Computed values

CuAl2-type dichromium boride / DFT (LDA) / density of electronic states g(E) within roughly 0.4 eV on either side of the Fermi level 0.832 states/eV per atom
trigonal TiCoSi in P31m, Lu dopant on a Ti site (Lu_Ti), 1 out of 9 / SCAN+rVV10 / density of electronic states g(E) within roughly 0.4 eV on either side of the Fermi level 0.614 states/eV per atom
Ni8AgCu3Sn4 in P4/mmm, Sb substituting for Sn (next to 4 Ag, 2 Cu and 8 Ni), 1 in 8 / N12 / density of electronic states g(E) within roughly 0.4 eV on either side of the Fermi level 0.530 states/eV per atom
Ru4Co3Ir5 in C2 / DFT-r2SCAN / density of electronic states g(E) within roughly 0.4 eV on either side of the Fermi level 1.024 states/eV per atom / near-E_F spin polarization -12.41 % / max. atomic spin moment m_s 1.707 Bohr magnetons
TiSn3S2Se6, sheet / DFT-PBEsol / density of electronic states g(E) within roughly 0.4 eV on either side of the Fermi level 0.225 states/eV per atom
cubic dititanium carbide, Y dopant on a Ti site (Y_Ti), 1 out of 32 / r2SCAN+SOC / density of electronic states g(E) within roughly 0.4 eV on either side of the Fermi level 0.517 states/eV per atom
C15 TaV₂ / r2SCAN+rVV10+SOC / density of electronic states g(E) within roughly 0.4 eV on either side of the Fermi level 1.239 states/eV per atom
tetragonal TiVCrMn in P4mm, Fe dopant on a Mn site (Fe_Mn), 1 out of 8 / r2SCAN+rVV10 / density of electronic states g(E) within roughly 0.4 eV on either side of the Fermi level 1.038 states/eV per atom